According to r2SCAN, NiTaNb2W4 in #12 (-3% (001) biaxial strain, out-of-plane dimension fixed) has an electronic density of states near the Fermi level (within about 0.2 eV) of 0.714 states/eV per atom, a strain energy E_s of 55.59 meV atom⁻¹ and a mean in-plane stress (negative in compression) of -19.54 GPa.